Calculated properties

| crystal | case | functional | remark | lower limit of log10 of the uptake rate on Mo(110) over that on bare Al2O3 (250 °C) | lower limit of log10 of the uptake rate on Mo(110) over that on bare Al2O3 (400 °C) | upper limit of log10 of the uptake rate on Mo(110) over that on bare Al2O3 (250 °C) | upper limit of log10 of the uptake rate on Mo(110) over that on bare Al2O3 (400 °C) |
|---|---|---|---|---|---|---|---|
| bare Mo(110) versus bare amorphous Al2O3 | initial uptake of MoO2Cl2 after the inhibitor (dimethylamino)trimethylsilane (100 Pa; a full layer wherever it stays), P_prec = 10 Pa | transition-state theory on optB88-vdW//r²SCAN+rVV10 (no better than guessing on published processes) | r2SCAN+rVV10 missed its lab check on sticking probabilities; first steps on ideal surfaces, not a film's selectivity; one patch of a glass that a learned potential made; the limits are for a further step that takes 1 s or no time; this approach missed its lab check on selectivity; uptake on Mo(110) may be too high | 0.0 | 2.8 | 8.2 | 10.6 |